First-principles data

InAl2P3 (#44) / HSE06@PBE / calculated minimum vertical band gap: 2.347 eV
ZrS2 (#14) / r2SCAN meta-GGA / calculated minimum vertical band gap: 1.354 eV
ordered K0.5Na0.5H (#123), +1.5% shear, axes [110] and [001] / DFT-LDA / calculated minimum vertical band gap: 2.374 eV
rocksalt MgS, +3.6% shear, axes [001] and [110] / GW (G0W0 from PBE) / calculated minimum vertical band gap: 4.799 eV